{"formula": "Pt2Pd2GeSi3", "sg": "#6", "case": "-2.4% uniaxial strain along [100]", "xc": "r2SCAN", "electronic density of states near the Fermi level (within about 0.2 eV) [states/eV per atom]": 0.254, "E(ε) − E(0) [meV per atom]": 5.384, "tension-positive uniaxial stress [GPa]": -4.951}